Compound & Space group & Method & Density of states within about 0.4 eV of the Fermi level [states/eV per atom] \\
\hline
ordered Zr$_{0.5}$Ti$_{0.5}$N & #10 & DFT (PBE) & 0.395 \\